First-principles data

formula; symmetry; system; functional; result
cubic barium tin oxide; -; 119Sn Mössbauer spectrum; r2SCAN meta-GGA; "Sn IS vs. CaSnO₃ or SnO₂ 0.02 mm/s; ΔEQ(Sn) 0.00 mm/s"
Zr5GaSn3; P63/mcm; 119Sn Mössbauer spectrum; r2SCAN meta-GGA; "Sn IS vs. CaSnO₃ or SnO₂ 1.69 mm/s; ΔEQ(Sn) 0.82 mm/s; Sn-site Vzz -8.99 ×10²¹ V/m²; ηQ(Sn) 0.77"
BiSnMoO6; P42nm; 119Sn Mössbauer spectrum; r2SCAN meta-GGA; "Sn IS vs. CaSnO₃ or SnO₂ 0.24 mm/s; ΔEQ(Sn) 0.68 mm/s; Sn-site Vzz -7.53 ×10²¹ V/m²; ηQ(Sn) 0.76"
SrCaAu4Sn2; R-3m; 119Sn Mössbauer spectrum; r2SCAN meta-GGA; "Sn IS vs. CaSnO₃ or SnO₂ 2.27 mm/s; ΔEQ(Sn) -0.18 mm/s; Sn-site Vzz 2.20 ×10²¹ V/m²; ηQ(Sn) 0.00"
zeta′-SnAu₅; -; 119Sn Mössbauer spectrum; r2SCAN meta-GGA; "Sn IS vs. CaSnO₃ or SnO₂ 2.27 mm/s; ΔEQ(Sn) 0.09 mm/s; Sn-site Vzz -1.12 ×10²¹ V/m²; ηQ(Sn) 0.00"
monoclinic Ba-Pd-Sn-Bi compound BaPd₂SnBi; P2₁/m, monoclinic; 119Sn Mössbauer spectrum; r2SCAN+rVV10; "Sn IS vs. CaSnO₃ or SnO₂ 1.87 mm/s; ΔEQ(Sn) 0.74 mm/s; Sn-site Vzz -8.74 ×10²¹ V/m²; ηQ(Sn) 0.34"
monoclinic Sr₂SnO₈H₈; P2₁/c, monoclinic; 119Sn Mössbauer spectrum; r2SCAN+rVV10; "Sn IS vs. CaSnO₃ or SnO₂ 0.10 mm/s; ΔEQ(Sn) -0.53 mm/s; Sn-site Vzz 6.22 ×10²¹ V/m²; ηQ(Sn) 0.42"
orthorhombic Sr₂SnSe₄ (strontium tin selenide); Ama2, orthorhombic; 119Sn Mössbauer spectrum; r2SCAN+rVV10; "Sn IS vs. CaSnO₃ or SnO₂ 1.54 mm/s; ΔEQ(Sn) -0.30 mm/s; Sn-site Vzz 3.53 ×10²¹ V/m²; ηQ(Sn) 0.38"
monoclinic Sr-Cu-Au-Sn compound Sr₂CuAu₆Sn; C2/m, monoclinic; 119Sn Mössbauer spectrum; r2SCAN meta-GGA; "Sn IS vs. CaSnO₃ or SnO₂ 1.80 mm/s; ΔEQ(Sn) 0.65 mm/s; Sn-site Vzz -7.43 ×10²¹ V/m²; ηQ(Sn) 0.57"
hexagonal Y-Pt-Sn compound Y₃Pt₂Sn₃; P6̄2m, hexagonal; 119Sn Mössbauer spectrum; r2SCAN meta-GGA; "Sn IS vs. CaSnO₃ or SnO₂ 2.02 mm/s; ΔEQ(Sn) 0.79 mm/s; Sn-site Vzz -9.17 ×10²¹ V/m²; ηQ(Sn) 0.52"
ScHf2Sn; Cmcm; 119Sn Mössbauer spectrum; r2SCAN meta-GGA; "Sn IS vs. CaSnO₃ or SnO₂ 1.70 mm/s; ΔEQ(Sn) 0.25 mm/s; Sn-site Vzz -2.94 ×10²¹ V/m²; ηQ(Sn) 0.35"
trigonal CsNaSnBr₆ (cesium sodium tin bromide); P312, trigonal; 119Sn Mössbauer spectrum; r2SCAN+rVV10; "Sn IS vs. CaSnO₃ or SnO₂ 1.02 mm/s; ΔEQ(Sn) 0.04 mm/s; Sn-site Vzz -0.45 ×10²¹ V/m²; ηQ(Sn) 0.00"
BaAu2SnBi; P21/m; 119Sn Mössbauer spectrum; r2SCAN+rVV10; "Sn IS vs. CaSnO₃ or SnO₂ 1.89 mm/s; ΔEQ(Sn) -0.11 mm/s; Sn-site Vzz 1.15 ×10²¹ V/m²; ηQ(Sn) 0.90"
La2Pd4GaSn; P-3m1; 119Sn Mössbauer spectrum; r2SCAN meta-GGA; "Sn IS vs. CaSnO₃ or SnO₂ 1.64 mm/s; ΔEQ(Sn) -0.64 mm/s; Sn-site Vzz 7.75 ×10²¹ V/m²; ηQ(Sn) 0.00"
orthorhombic Ni-Pt-Sn compound Ni₁₄PtSn; Amm2, orthorhombic; 119Sn Mössbauer spectrum; r2SCAN meta-GGA; "Sn IS vs. CaSnO₃ or SnO₂ 1.32 mm/s; ΔEQ(Sn) -0.44 mm/s; Sn-site Vzz 4.86 ×10²¹ V/m²; ηQ(Sn) 0.72"
hexagonal Er₃CuSnS₇ (erbium copper tin sulfide); P6₃, hexagonal; 119Sn Mössbauer spectrum; r2SCAN meta-GGA; "Sn IS vs. CaSnO₃ or SnO₂ 1.38 mm/s; ΔEQ(Sn) 0.30 mm/s; Sn-site Vzz -3.56 ×10²¹ V/m²; ηQ(Sn) 0.00"